According to DD-PBE0 on HSE06 geometries, the complex formed by Zr substituting for Hf and C substituting for O (Zr_{Hf}–C_{O}) in monoclinic hafnium oxide (charge -1, spin 1/2, on the O site with 4 Hf at a mean 2.20 Å, about C1 symmetry, nucleus: Hf with 6 O at 2.08 to 2.24 Å and 1 C at 2.21 Å, 2.21 Å from the atom with the most spin) (remark: this charge is never the stable one) has an atomic spin population (Voronoi partitioning) of -0.002 electrons.
At the r²SCAN on HSE06 geometries level, Ni substituting for Si (Ni_{Si}) in β-silicon carbide (3C polytype, charge -1, spin 3/2, about Td symmetry, nucleus: C with 4 Si at 1.88 to 1.90 Å, 4.76 Å from the atom with the most spin, mean of 12 alike) shows an atomic spin population (Voronoi partitioning) of 0.020 electrons.